monoclinic Pt2ScY (P21/m, #11)
functional: DFT (r2SCAN)
states at the Fermi level: 0.54 per eV per atom

monoclinic Cr3CoTe8 (C2/m, #12)
functional: r²SCAN+rVV10
states at the Fermi level: 0.48 per eV per atom

cubic AcNaFr2I6 (Fm-3m, #225)
functional: r²SCAN + spin-orbit coupling
valence spin splitting: 0.00 meV
valence spin splitting coefficient α: 0.00 eV Å
conduction spin splitting: 0.00 meV
conduction spin splitting coefficient α: 0.00 eV Å

hexagonal Cu3Pt9B5 (P-62m, #189)
functional: DFT (r2SCAN)
plasma frequency: 3.05 eV
rms Fermi velocity: 4.75 ×10⁵ m/s
resistivity times mean free path: 26.6 ×10⁻¹⁶ Ω m²
lowest plasma frequency: 1.99 eV
highest plasma frequency: 4.48 eV
resistivity times mean free path along best axis: 12.1 ×10⁻¹⁶ Ω m²

tetragonal AlPd12Cr3 (P4/mmm, #123)
functional: DFT (r2SCAN)
nearest neighbours (Pd–Al): 2.72 Å
nearest neighbours (Pd–Pd): 2.72 Å
nearest neighbours (Cr–Pd): 2.74 Å

hexagonal WTiMgBa3O9 (P63mc, #186)
functional: DFT (r2SCAN)
electron density of states mass: 1.5 m_e
effective density of conduction states at 300 K: 4.6e+19 per cm³
distance to the next conduction band: 0.10 eV
hole mass: 3.3 m_e
hole density of states mass: 3.1 m_e
effective density of valence states at 300 K: 1.4e+20 per cm³

C14H9BrN4O (C2/m)
functional: hybrid DFT (HSE06)
calculated band gap: 3.64 eV

tetragonal Pt4FeMg3 (P4/mmm, #123)
functional: DFT (r2SCAN)
mean Bader basin volume (Mg): 5.2 Å³
mean Bader basin volume (Fe): 9.7 Å³
mean Bader basin volume (Pt): 24.0 Å³